Simulation summary

## hafnium ruthenium aluminum silicide Hf3RuAl3Si2 [P-62m]
r2SCAN results
perceptual lightness L*: 77
CIE a*: 5
b*: 0.00
CIE 1976 a,b chroma: 5

## holmium ruthenium boride HoRuB4 [Pbam]
r2SCAN results
perceptual lightness L*: 72
CIE a*: -1
b*: -1
CIE 1976 a,b chroma: 2

## Ce-Am-Bi compound Ce2AmBi3 [P-3m1]
r2SCAN+rVV10 results
perceptual lightness L*: 68
CIE a*: 0.00
b*: 3
CIE 1976 a,b chroma: 3

## Fe-Rh-Pd compound FeRh5Pd2 [I4/mmm]
r2SCAN results
perceptual lightness L*: 90
CIE a*: 1
b*: 2
CIE 1976 a,b chroma: 2

## La-Au-Ga compound LaAuGa3 [I4mm]
r2SCAN results
perceptual lightness L*: 81
CIE a*: 1
b*: 3
CIE 1976 a,b chroma: 4

## scandium molybdenum germanide ScMoGe [Pnma]
r2SCAN results
perceptual lightness L*: 77
CIE a*: 1
b*: 0.00
CIE 1976 a,b chroma: 1

## La2Ni2GeP [P-6m2]
r2SCAN results
perceptual lightness L*: 72
CIE a*: 3
b*: 3
CIE 1976 a,b chroma: 4

## BaRu4Sb12 [Im-3]
r2SCAN results
perceptual lightness L*: 77
CIE a*: -1
b*: -3
CIE 1976 a,b chroma: 3

## Y3Pd4Zn4 [Immm]
r2SCAN results
perceptual lightness L*: 83
CIE a*: 0.00
b*: 11
CIE 1976 a,b chroma: 11

## lanthanum iridium silicide La2Ir5Si4 [Fmmm]
r2SCAN results
perceptual lightness L*: 75
CIE a*: 0.00
b*: 6
CIE 1976 a,b chroma: 6

## dysprosium nickel silicide DyNi10Si2 [P4/nmm]
r2SCAN results
perceptual lightness L*: 82
CIE a*: 0.00
b*: 1
CIE 1976 a,b chroma: 1

## platinum silver boride Pt2AgB [R-3m]
r2SCAN results
perceptual lightness L*: 76
CIE a*: 6
b*: 9
CIE 1976 a,b chroma: 11

## Y-Cu-Al compound Y2Cu7Al [P-4m2]
r2SCAN results
perceptual lightness L*: 84
CIE a*: 4
b*: 14
CIE 1976 a,b chroma: 14

## Ta-Rh-In compound Ta3Rh4In [Pmma]
r2SCAN results
perceptual lightness L*: 78
CIE a*: 2
b*: 3
CIE 1976 a,b chroma: 3

## Sr-Rh-Zn-Ga compound Sr2Rh2ZnGa [Ibam]
r2SCAN results
perceptual lightness L*: 81
CIE a*: 2
b*: 0.00
CIE 1976 a,b chroma: 2

## Ta-Ru-Rh-Pt compound TaRuRhPt [Pmmm]
r2SCAN results
perceptual lightness L*: 83
CIE a*: -1
b*: 1
CIE 1976 a,b chroma: 1